Simulation summary

the coherent Ir(111)/Ru(0001) interface doped with Cu (1 solute per 0.77 nm², 1:1 surface unit cell match, twist angle 0°, Ru strain 0.5% and 0.5%) was studied in r2SCAN meta-GGA (remark: this method missed its lab check; an idealized interface, with no sites tried inside the Ru; the conductor would break within itself first), where its Rice-Wang change in cleavage work per impurity atom (negative when embrittling), impurity left on the Ir side of the cleaved interface equals -0.30 eV and its change in the Griffith work of interfacial separation due to the solute (solute on the Ir fracture surface) equals -0.06 J m-2.
Mo at the coincidence interface of Ir(111) with N-terminated TiN(111) (one solute atom per 1.02 nm², matched at 16:13 surface cells, rotated by 13.9°, TiN strained by 0.8% and 0.8%) was studied in r2SCAN meta-GGA (remark: this method missed its lab check; an idealized interface, with no sites tried inside the TiN), where its Rice-Wang change in cleavage work per impurity atom (negative when embrittling), impurity left on the Ir side of the cleaved interface equals -0.18 eV and its change in the Griffith work of interfacial separation due to the solute (solute on the Ir fracture surface) equals -0.03 J m-2.